Calculated properties

Q: What does r2SCAN give for the 119Sn Mössbauer spectrum of Pb4Sn2Ta2O13 (Imm2)?
A: The Sn isomer shift δ (vs. CaSnO₃ or SnO₂) is 0.06 mm/s, the nuclear quadrupole splitting of Sn is 0.50 mm/s, the V_zz at the Sn nucleus is -5.77 ×10²¹ V/m² and the Sn quadrupolar asymmetry parameter η_Q is 0.55.